Simulation summary

An In atom (bonded to 6 O; 2.87 Å from the defect) at interstitial H (charge -1; as a hydroxyl; nearest metals Zn at 2.5 Å, Ga at 2.8 Å, In at 2.9 Å, Zn at 3.0 Å and Ga at 3.1 Å) in amorphous InGaZnO4 (cooled at 270 K/ps) was studied in LAK on r2SCAN geometries (remark: such values missed their lab check, which had only other elements; a learned potential made the glass; metals trap two of the electrons, and in HSE06 such forms are almost never as stable as charge +1; includes a lasting rearrangement of the glass), where its quadrupole coupling C_Q of ¹¹⁵In equals 241 MHz.